DFT results

* amorphous In₂O₃, O atom (of a hydroxyl; neighbours In at 2.23 Å (which has 6 O), In at 2.28 Å (6 O), In at 2.29 Å (6 O); H at 0.986 Å; 0.99 Å from the defect) at interstitial H (charge +1; as a hydroxyl; nearest metals In at 2.9 Å, In at 2.9 Å, In at 2.9 Å, In at 3.1 Å and In at 3.1 Å), 1 eV broadening, energy scale calibrated to ZnO's measured peak: r²SCAN with half a core hole (remark: not checked against measurements; a learned potential made the glass) peak cross-section of the O K-edge absorption (1st of 2 peaks) 0.96 Mb, peak cross-section of the O K-edge absorption (2nd of 2 peaks) 1.28 Mb
* amorphous InGaZnO₄, O atom (neighbours Ga at 1.87 Å (which has 4 O), In at 2.16 Å (5 O), Zn at 2.26 Å (5 O), In at 2.34 Å (5 O); 2.39 Å from the defect) at an O vacancy (charge +2; the missing O was bonded to 3 In and 1 Zn; nearest metals Zn at 1.7 Å, In at 2.2 Å, In at 2.3 Å, Ga at 3.1 Å and Ga at 3.3 Å), 1 eV broadening, energy scale calibrated to ZnO's measured peak: r²SCAN with half a core hole (remark: not checked against measurements; a learned potential made the glass; includes a lasting rearrangement of the glass) peak cross-section of the O K-edge absorption (1st of 2 peaks) 0.99 Mb, peak cross-section of the O K-edge absorption (2nd of 2 peaks) 1.29 Mb
* amorphous In-Ga-Zn oxide (In:Ga:Zn = 1:1:4), O atom (of a hydroxyl; neighbours Zn at 2.00 Å (which has 4 O), Zn at 2.03 Å (4 O), Zn at 2.08 Å (6 O); H at 1.002 Å; 1.0 Å from the defect) at interstitial H (charge +1; as a hydroxyl; nearest metals Zn at 2.4 Å, Zn at 2.4 Å, Zn at 2.5 Å, Zn at 2.7 Å and Zn at 2.8 Å), 1 eV broadening, energy scale calibrated to ZnO's measured peak: LAK with a full core hole on r²SCAN geometries (remark: not checked against measurements; a learned potential made the glass) peak cross-section of the O K-edge absorption (1st of 2 peaks) 1.71 Mb, peak cross-section of the O K-edge absorption (2nd of 2 peaks) 0.38 Mb
* amorphous oxide with a metal composition of In:Ga:Zn = 5:1:3, O atom (neighbours Zn at 1.96 Å (which has 4 O), In at 2.17 Å (6 O), In at 2.26 Å (6 O), In at 2.28 Å (6 O)), defect-free, quenched sample 1, 1 eV broadening, energy scale calibrated to ZnO's measured peak: r²SCAN with a full core hole (remark: not checked against measurements; a learned potential made the glass) peak cross-section of the O K-edge absorption (1st of 3 peaks) 1.37 Mb, peak cross-section of the O K-edge absorption (2nd of 3 peaks) 0.66 Mb, peak cross-section of the O K-edge absorption (3rd of 3 peaks) 0.56 Mb
* amorphous In-Zn oxide (In:Zn = 1:1), O atom (neighbours Zn at 1.98 Å (which has 4 O), Zn at 1.99 Å (4 O), In at 2.12 Å (6 O), In at 2.38 Å (6 O)), defect-free, quenched sample 3, 1 eV broadening, energy scale calibrated to ZnO's measured peak: LAK with a full core hole on r²SCAN geometries (remark: not checked against measurements; a learned potential made the glass) peak cross-section of the O K-edge absorption (1st of 2 peaks) 1.23 Mb, peak cross-section of the O K-edge absorption (2nd of 2 peaks) 0.70 Mb
* amorphous oxide with a metal composition of In:Ga:Zn = 2:1:1, O atom (neighbours In at 2.05 Å (which has 4 O), Zn at 2.10 Å (5 O), In at 2.24 Å (6 O), In at 2.29 Å (6 O)), defect-free, quenched sample 3, 1 eV broadening, energy scale calibrated to ZnO's measured peak: LAK with a full core hole on r²SCAN geometries (remark: not checked against measurements; a learned potential made the glass) peak cross-section of the O K-edge absorption (1st of 3 peaks) 0.99 Mb, peak cross-section of the O K-edge absorption (2nd of 3 peaks) 0.70 Mb, peak cross-section of the O K-edge absorption (3rd of 3 peaks) 0.65 Mb
* amorphous oxide with a metal composition of In:Ga:Zn = 1:1:2, O atom (neighbours Ga at 1.89 Å (which has 5 O), Zn at 1.97 Å (4 O), Zn at 2.08 Å (5 O), In at 2.18 Å (5 O)), defect-free, quenched sample 4, 1 eV broadening, energy scale calibrated to ZnO's measured peak: LAK with a full core hole on r²SCAN geometries (remark: not checked against measurements; a learned potential made the glass) peak cross-section of the O K-edge absorption (1st of 4 peaks) 0.84 Mb, peak cross-section of the O K-edge absorption (2nd of 4 peaks) 0.79 Mb, peak cross-section of the O K-edge absorption (3rd of 4 peaks) 0.81 Mb, peak cross-section of the O K-edge absorption (4th of 4 peaks) 0.72 Mb
* amorphous oxide with a metal composition of In:Ga:Zn = 5:1:6, O atom (neighbours Zn at 1.97 Å (which has 4 O), Zn at 2.02 Å (4 O), In at 2.11 Å (5 O), Zn at 2.12 Å (5 O)), defect-free, quenched sample 1, 1 eV broadening, energy scale calibrated to ZnO's measured peak: LAK with a full core hole on r²SCAN geometries (remark: not checked against measurements; a learned potential made the glass) peak cross-section of the O K-edge absorption (1st of 3 peaks) 0.98 Mb, peak cross-section of the O K-edge absorption (2nd of 3 peaks) 0.83 Mb, peak cross-section of the O K-edge absorption (3rd of 3 peaks) 0.61 Mb
* amorphous oxide with a metal composition of In:Ga:Zn = 2:2:1, O atom (neighbours Ga at 1.87 Å (which has 4 O), In at 2.12 Å (5 O), In at 2.15 Å (5 O)), defect-free, quenched sample 2, 1 eV broadening, energy scale calibrated to ZnO's measured peak: r²SCAN with half a core hole (remark: not checked against measurements; a learned potential made the glass) peak cross-section of the O K-edge absorption (1st of 4 peaks) 1.22 Mb, peak cross-section of the O K-edge absorption (2nd of 4 peaks) 0.76 Mb, peak cross-section of the O K-edge absorption (3rd of 4 peaks) 0.79 Mb, peak cross-section of the O K-edge absorption (4th of 4 peaks) 0.51 Mb
* amorphous oxide with a metal composition of In:Ga:Zn = 4:2:3, O atom (neighbours Ga at 1.82 Å (which has 4 O), Ga at 1.85 Å (4 O), In at 2.07 Å (5 O); 2.33 Å from the defect) at an O vacancy (charge +2; the missing O was bonded to 2 In, 1 Ga and 1 Zn; nearest metals Ga at 2.0 Å, In at 2.1 Å, In at 2.5 Å, Zn at 2.6 Å and Zn at 3.2 Å), 1 eV broadening, energy scale calibrated to ZnO's measured peak: r²SCAN with half a core hole (remark: not checked against measurements; a learned potential made the glass) peak cross-section of the O K-edge absorption (the only peak) 1.16 Mb
* amorphous oxide with a metal composition of In:Ga:Zn = 1:3:2, O atom (neighbours Zn at 1.89 Å (which has 4 O), In at 2.03 Å (6 O), In at 2.18 Å (5 O)), defect-free, quenched sample 1, 1 eV broadening, energy scale calibrated to ZnO's measured peak: LAK with a full core hole on r²SCAN geometries (remark: not checked against measurements; a learned potential made the glass) peak cross-section of the O K-edge absorption (1st of 3 peaks) 0.85 Mb, peak cross-section of the O K-edge absorption (2nd of 3 peaks) 0.77 Mb, peak cross-section of the O K-edge absorption (3rd of 3 peaks) 0.74 Mb
* amorphous oxide with a metal composition of In:Ga:Zn = 2:1:2, O atom (neighbours Ga at 1.84 Å (which has 4 O), Ga at 1.88 Å (5 O), In at 2.38 Å (5 O)), defect-free, quenched sample 4, 1 eV broadening, energy scale calibrated to ZnO's measured peak: r²SCAN with a full core hole (remark: not checked against measurements; a learned potential made the glass) peak cross-section of the O K-edge absorption (1st of 3 peaks) 1.06 Mb, peak cross-section of the O K-edge absorption (2nd of 3 peaks) 1.09 Mb, peak cross-section of the O K-edge absorption (3rd of 3 peaks) 0.35 Mb
* amorphous oxide with a metal composition of In:Ga:Zn = 3:1:2, O atom (neighbours Zn at 1.96 Å (which has 4 O), Zn at 2.06 Å (4 O), In at 2.11 Å (6 O), In at 2.13 Å (5 O)), defect-free, quenched sample 4, 1 eV broadening, energy scale calibrated to ZnO's measured peak: r²SCAN with half a core hole (remark: not checked against measurements; a learned potential made the glass) peak cross-section of the O K-edge absorption (1st of 3 peaks) 1.37 Mb, peak cross-section of the O K-edge absorption (2nd of 3 peaks) 0.78 Mb, peak cross-section of the O K-edge absorption (3rd of 3 peaks) 0.57 Mb
* amorphous oxide with a metal composition of In:Ga:Zn = 1:3:6, O atom (neighbours Ga at 1.79 Å (which has 4 O), Ga at 1.82 Å (4 O), Zn at 2.34 Å (5 O)), defect-free, quenched sample 2, 1 eV broadening, energy scale calibrated to ZnO's measured peak: LAK with a full core hole on r²SCAN geometries (remark: not checked against measurements; a learned potential made the glass) peak cross-section of the O K-edge absorption (1st of 4 peaks) 0.90 Mb, peak cross-section of the O K-edge absorption (2nd of 4 peaks) 0.82 Mb, peak cross-section of the O K-edge absorption (3rd of 4 peaks) 0.61 Mb, peak cross-section of the O K-edge absorption (4th of 4 peaks) 0.46 Mb
* amorphous oxide with a metal composition of In:Ga:Zn = 3:1:1, O atom (of a hydroxyl; neighbours In at 2.24 Å (which has 5 O), In at 2.33 Å (6 O), In at 2.37 Å (6 O), Zn at 2.49 Å (5 O); H at 0.972 Å; 0.97 Å from the defect) at interstitial H (charge +1; as a hydroxyl; nearest metals Zn at 2.5 Å, In at 2.7 Å, Zn at 2.7 Å, In at 2.8 Å and Zn at 2.8 Å), 1 eV broadening, energy scale calibrated to ZnO's measured peak: LAK with a full core hole on r²SCAN geometries (remark: not checked against measurements; a learned potential made the glass) peak cross-section of the O K-edge absorption (1st of 2 peaks) 1.36 Mb, peak cross-section of the O K-edge absorption (2nd of 2 peaks) 0.91 Mb
* amorphous oxide with a metal composition of In:Ga:Zn = 1:2:1, O atom (of a hydroxyl; neighbours Zn at 2.03 Å (which has 4 O), In at 2.14 Å (6 O), In at 2.44 Å (6 O); H at 0.973 Å; 0.97 Å from the defect) at interstitial H (charge +1; as a hydroxyl; nearest metals Zn at 2.4 Å, In at 2.6 Å, In at 2.6 Å, Ga at 2.9 Å and Ga at 3.0 Å), 1 eV broadening, energy scale calibrated to ZnO's measured peak: r²SCAN with half a core hole (remark: not checked against measurements; a learned potential made the glass) peak cross-section of the O K-edge absorption (1st of 3 peaks) 1.11 Mb, peak cross-section of the O K-edge absorption (2nd of 3 peaks) 1.02 Mb, peak cross-section of the O K-edge absorption (3rd of 3 peaks) 0.94 Mb